First-principles data

PBEsol ΔSCF on r2SCAN+rVV10 geometries predicts that a surface Mo atom (bonded to O and 10 Mo, and to C of the adsorbate; 1.1 Å below the adsorbate-free surface's top heavy atom) beside intact adsorbed MeCHO on O(2×1)/Mo(110) with threefold-hollow adsorption at θ_O = 0.5 (at a coverage of 0.89/nm²) has a core-level Mo 3d5/2 binding energy (from the Fermi level, calibrated to one measured line) of 228.10 eV and a core-level Mo 3d5/2 binding-energy shift (relative to the substrate's own line) of 0.21 eV.